First-principles data

1. aqueous species Al(C10H12N2O8)⁻, distorted octahedral, singlet, ligand bound by 2 amine N and 4 carboxyl O; ligand, in any protonation state: ethylenediaminetetraacetate: B3LYP-D4/C-PCM with no outer waters shortest bond length from Al to the ligand's carboxyl O 1.865 Å, longest bond length from Al to the ligand's carboxyl O 1.888 Å, bond length from Al to the ligand's amine N 2.084 Å
2. amorphous multicomponent oxide with In, Ga and Zn cations in a mole ratio of 1:3:6, O atom (bonded to 1 In, 1 Ga and 2 Zn; 3.55 Å from the defect) at interstitial H (charge +1; as a hydroxyl; nearest metals Ga at 2.4 Å, In at 2.6 Å, In at 2.6 Å, Zn at 2.7 Å and Zn at 2.9 Å): HSE06 on r2SCAN geometries (remark: such values missed their lab check; a learned potential made the glass) quadrupole coupling C_Q of ¹⁷O -2.68 MHz